First-principles data

Hf4PdBa5O14 (P4/m) was studied in r²SCAN+rVV10, where its density equals 8.12 g/cm³, its energy above competing phases equals -1 meV/atom and its cohesive energy equals 6.84 eV/atom.

MgCl2 (Fd-3m) was studied in PBE0, where its net magnetic moment equals 0.0 μB per atom.

Within r²SCAN+U, the (1 1 0) facet of WPb2O5 (C2/m) is found to have a surface energy of 0.3 J/m².

Within r²SCAN, CdSr4Si7 (P-6m2) is found to have a formation energy of -0.4 eV per atom.

Within r²SCAN, γ-NaAsSe2 is found to have an electronic permittivity by r2SCAN of 6.80.

Al2CaC2 (Pnma) was studied in r²SCAN, where its net magnetic moment equals 0.0 μB per atom.

Within r²SCAN+U, CuBe4O5 (P-4m2) is found to have a shear modulus of 101 GPa and a Young's modulus of 261 GPa.

Hf2ON2 (P1) was studied in DD-r²SCANH with spin-orbit coupling, where its computed band gap equals 3.4 eV.

Within TASK, half-Heusler PdZrGe is found to have a computed band gap of 0.8 eV.

The (1 1 0) facet of Ni4TiHf3Ge4 (I-42m) (NM calculation) was studied in r²SCAN (remark: may be polar), where its surface energy equals 2.4 J/m².

HfPb2GeO6 (R3m) was studied in r²SCAN, where its formation energy equals -2.2 eV per atom.

Within r²SCAN+rVV10, GaZnCu2Si2P3S3 (P31) is found to have a formation energy of -0.5 eV per atom.

The (01-18) facet of SnPb2CaTe4 (R-3m) was studied in r²SCAN, where its surface energy equals 0.2 J/m².

ZnCd2Cu4 (R-3) was studied in r²SCAN, quasi-harmonic to first order, where its mean linear thermal expansion at 300 K by r2SCAN equals 19.8 10⁻⁶/K, its mean Grüneisen parameter at 300 K by r2SCAN equals 2.35 and its thermal pressure coefficient at 300 K by r2SCAN equals 6.55 MPa/K.

Zn2GeSe4 (I-42m) was studied in r²SCAN, where its density equals 5.02 g/cm³, its energy above competing phases equals 10 meV/atom and its cohesive energy equals 3.03 eV/atom.

Within r²SCAN, the (1 0 0) facet of TiZr2N4 (Pnma) is found to have a surface energy of 1.7 J/m².